crystal, symmetry, theory, result
SnSrTe2, P4/mmm, r2SCAN+rVV10, electron density of states mass 0.37 m_e; effective density of conduction states at 300 K 5.7e+18 per cm³; distance to the next conduction band 0.00 eV; hole mass 0.087 m_e; hole density of states mass 0.13 m_e; effective density of valence states at 300 K 1.2e+18 per cm³
NpBa2CsO5, Immm, r²SCAN, electron density of states mass 22 m_e; effective density of conduction states at 300 K 2.6e+21 per cm³; distance to the next conduction band of its spin 0.00 eV; hole mass 45 m_e; hole density of states mass 12 m_e; effective density of valence states at 300 K 1e+21 per cm³
Cs3K2InCl6, C2/m, r2SCAN+rVV10, electron density of states mass 1.1 m_e; effective density of conduction states at 300 K 3e+19 per cm³; distance to the next conduction band 0.69 eV; hole mass 3.8 m_e; hole density of states mass 4.5 m_e; effective density of valence states at 300 K 2.4e+20 per cm³
VBiSr2O6, Cmc21, r²SCAN, electron density of states mass 21 m_e; effective density of conduction states at 300 K 2.5e+21 per cm³; distance to the next conduction band 0.00 eV; hole mass 4.7 m_e; hole density of states mass 7.6 m_e; effective density of valence states at 300 K 5.3e+20 per cm³